Computed values

When Zr4Ta4Se3S (I4mm) is calculated with rVV10 (remark: without LO-TO splitting), the highest-frequency Γ mode without LO–TO splitting is 313 cm^-1.
When TlCdRhCl6 (P312) is calculated with PET-MAD-S 1.6 (machine-learned potential) (remark: without LO-TO splitting), the highest-frequency Γ mode without LO–TO splitting is 307 cm^-1.